Simulation summary

TiWCN [No. 143], Nb_Ti defect (site 3 of 3), 1 in 9 | PET-OMAD-S (machine-learned potential) | ΔE_sub: 0.42 eV
NiF3, (11-20)-oriented slab, about 10 Å thick, with H for the outermost F | DFT (PBEsol) | workfunction: 6.00 eV
SbSeCl [No. 166], 2D form, 3 layers | HSE12+SOC | theoretical minimum direct band gap: 1.616 eV | hole effective mass (harmonic mean over directions): 2.946 m_0
Nb3Cr (110) surface [No. 225], 6.7 Å film | r²SCAN+SOC (remark: doubtful) | N(E) within ~0.2 eV of E_F: 1.281 states/eV per atom
VNi2Ga [I4/mmm], (100) surface, 7.8 Å film | MGGAC | N(E) within ~0.2 eV of E_F: 0.923 states/eV per atom
U2N2Te [No. 139], C_N defect, 1 in 10 | DFT (PBEsol) | lattice constant a: 3.830 Å | length of lattice vector c: 12.35 Å | average nearest-neighbor distance at the 4-coordinate dopant site: 2.239 Å | relative change in volume per atom: -0.054 %
La3HfBi5 [P63/mcm], Zr substituting for La, 1 in 12 | r²SCAN+SOC (remark: doubtful: it includes the strain energy of another functional's geometry) | ΔE_sub: 2.66 eV
La2Ni4GeSi3 [No. 115] | AM05 | N(E) within ~0.4 eV of E_F: 0.647 states/eV per atom
MgPb2SnSe4 [No. 12] | r2SCAN meta-GGA | lattice constant a: 14.08 Å | b-axis length: 4.211 Å | length of lattice vector c: 7.344 Å | density ρ: 6.770 g/cm³ | average nearest-neighbor distance: 2.877 Å | β angle of the conventional unit cell: 100.3 degrees
LaPd2Al4Si [No. 129], V_Si^{×} defect, 32-atom cell | r2SCAN meta-GGA | average nearest-neighbor outward relaxation at the defect site: 0.032 Å | maximum atomic displacement in the host lattice: 0.138 Å
Li2SnF6 [No. 150] | HSE06 hybrid DFT | lattice constant a: 8.786 Å | length of lattice vector c: 4.717 Å | density ρ: 3.895 g/cm³ | average nearest-neighbor distance: 1.960 Å | average nearest-neighbor distance around Sn (CN = 6): 1.970 Å
Ca3Cu2Mn2Sb4 [No. 164], V_Ca^{×} defect (9-fold site), 33-atom cell | HSE06 hybrid DFT | N(E) within ~0.4 eV of E_F: 0.168 states/eV per atom | spin polarisation near the Fermi level: -6.69 % | total spin moment per cell: 0.435 Bohr magnetons | maximum site-projected spin moment: 4.370 Bohr magnetons
1T-HfTe2 [P-3m1], neutral Te vacancy, 27-atom cell | rev-vdW-DF2 | N(E) within ~0.4 eV of E_F: 0.422 states/eV per atom
corundum-type Ti2O3 [R-3c], Hf substituting for Ti, 1 in 16 | DFT-LDA | N(E) within ~0.4 eV of E_F: 0.587 states/eV per atom
Bi3SbSe3Te3 [No. 8] | r²SCAN+rVV10 | theoretical largest energy gap near the Fermi level: 0.488 eV | theoretical energy gap between occupied and unoccupied states: 0.488 eV
BaAg4Sb2 (001) surface [No. 136], 11.2 Å film | r2SCAN meta-GGA | workfunction: 4.02 eV
CoGe (001) surface [No. 62], 12.1 Å film | HSE06 hybrid DFT | workfunction: 4.54 eV
WC-type NbN, Zn_Nb defect, 5.56% Zn | r2SCAN meta-GGA | lattice constant a: 2.957 Å | length of lattice vector c: 2.860 Å | average nearest-neighbor distance at the 6-coordinate dopant site: 2.306 Å | relative change in volume per atom: -0.280 %
LiH3NI [No. 4], V_H^{×} defect (site 2 of 3), 48-atom cell | r²SCAN+rVV10 | theoretical largest energy gap near the Fermi level: 2.707 eV | theoretical energy gap between occupied and unoccupied states: 1.973 eV
Pb5SSe4 [No. 2] | r2SCAN meta-GGA | volume per atom: 28.9 Å³ per atom
Au2SnBi (11-20) surface [No. 187], 4.5 Å film | r2SCAN meta-GGA | N(E) within ~0.2 eV of E_F: 0.409 states/eV per atom
L1₂-ordered Pt3Ag, Sr_Ag defect, 1 in 8 | r2SCAN meta-GGA | N(E) within ~0.4 eV of E_F: 0.834 states/eV per atom
MgSiO3 post-perovskite [No. 63], Cr_Si defect, 25% Cr | r²SCAN+SOC | total spin moment per cell: 2 Bohr magnetons | maximum site-projected spin moment: 2.046 Bohr magnetons | max. abs. orbital moment on a single atom: 0.036 Bohr magnetons
In5Ga3Te4Se4 [No. 8], 2D form, 1 layer | DFT-LDA | hole effective mass (harmonic mean over directions): 0.798 m_0
Pd2AgZn6 [P-62m], (10-10) surface, 19.2 Å film | HISS | theoretical band gap: 0.00 eV
Zr4N (110) surface [No. 64], 5.6 Å film | DFT-LDA | workfunction: 3.01 eV
SrCa2Au3 (110) surface [No. 123], 10.3 Å film | PET-MAD-S 1.6 (machine-learned potential) | surface energy: 0.65 J/m²
NbNiSn (110) surface [No. 216], 12.6 Å film | optB86b-vdW | N(E) within ~0.2 eV of E_F: 0.708 states/eV per atom
Ba2AuSb [No. 123], Sr_Ba defect, 6.25% Sr | AM05 | N(E) within ~0.4 eV of E_F: 0.345 states/eV per atom
MoSi2, (001)-oriented slab, about 8 Å thick | r2SCAN meta-GGA | workfunction: 4.60 eV
InAl3P2As2 [No. 6] | r2SCAN meta-GGA | theoretical largest energy gap near the Fermi level: 1.397 eV | theoretical energy gap between occupied and unoccupied states: 1.397 eV
ZrTaCo4 [F-43m] | HSE06 hybrid DFT (remark: doubtful: the average over energy may be far from the value at the Fermi level itself, and can even change the other way) | N(E) within ~0.4 eV of E_F: 0.661 states/eV per atom